Calculated properties

When an ultrathin sheet of ordered InCl0.5Br0.5 (Amm2, #38) (1-layer slab) is calculated with vdW-DF-cx (remark: doubtful), the electron affinity is 2.38 eV. In the lab, bulk Bi2Te3 (R-3m) shows a smallest direct gap of 0.18 eV. When an ultrathin sheet of Bi2Te3 (R-3m, #166) (1-layer slab) is calculated with HSE06@PBE, the calculated smallest direct gap is 1.838 eV.